| crystal | space group | functional | result |
|---|---|---|---|
| Pt3AgIn2 | #123 | optB88-vdW | theoretical energy band gap 0.00 eV |
| SbGaS2Se | #8 | PET-OMat-S (machine-learned potential) | formation enthalpy -0.35 eV/atom |